With r2SCAN+rVV10, we obtain for Mn₂PuSe₆Tl₃ (C2/m) a 5f-projected electron count per Pu site in the occupied bands of 5.2, a plutonium 5f band centre (filled states only, Fermi level at zero) of -1.48 eV, a 4p-projected electron count per Se site in the occupied bands of 4.6 and a selenium 4p band centre (filled states only, Fermi level at zero) of -2.70 eV.

Calculations on AgPd₂W (P4/mmm) with r²SCAN yield a wavelength at the reflectance minimum of 480 nm and a minimum reflectance of the dip of 52 %.

Calculations on Br₃H₃NSc (P-1) with r2SCAN+rVV10 yield an average net Bader charge per Sc atom of 1.96 e, an average net Bader charge per N atom of -1.25 e, an average net Bader charge per H atom of 0.43 e and an average net Bader charge per Br atom of -0.67 e.

With r2SCAN with spin–orbit coupling, we obtain for Br₃Re (R-3m) a r2SCAN-calculated gap including spin-orbit effects of 0.98 eV.